r²SCAN gives URuAs2 (P4/nmm) a formation energy of -0.7 eV per atom.

r²SCAN gives Al2Ge2O7 (C2/c) a density of 4.10 g/cm³, an energy above competing phases of 28 meV/atom and a cohesive energy of 5.64 eV/atom.

r²SCAN+rVV10 gives NaBe2F5 (Cm) a formation energy of -3.3 eV per atom.

r²SCAN gives CrLi3H2O2 (No. 139) a density of 2.85 g/cm³, an energy above competing phases of 13 meV/atom and a cohesive energy of 3.78 eV/atom.